First-principles data

When a Zn atom (neighbours O at 1.88, 1.91, 2.01 and 2.31 Å; nearest metal Ga at 2.89 Å; 2.7 Å from the defect) at interstitial H (charge +1; as a hydroxyl; nearest metals Ga at 2.4 Å, Ga at 2.4 Å, Ga at 2.6 Å, Zn at 2.7 Å and Zn at 3.1 Å) in amorphous Ga-Zn oxide (Ga:Zn = 5:1) is calculated with r²SCAN (remark: not checked against measurements; a learned potential made the glass; without the cell's charged background, about 0.2 eV higher per unit of positive charge; with the core hole its sign may differ), the initial-state Zn 1s core-level shift (CLS) from the mean Zn binding energy in the defect-free film is 0.88 eV and the defect-induced initial-state shift in the Zn 1s binding energy of the same atom is 0.98 eV.